First-principles data

formula & space group & case & functional & work function Φ [eV] \\
\hline
MoPt8 (110) & #139 & 11.8 Å thick layer & GGA-PBEsol & 5.54 \\
HfRhNiZn (100) & #119 & 10.1 Å thick layer & TASK & 3.96 \\
NbCoB2 (010) & #62 & 4.7 Å thick layer & r2SCAN+rVV10 & 4.61 \\
Hf2AlB6 (10-10) & #191 & 18.5 Å thick layer & LDA & 4.57 \\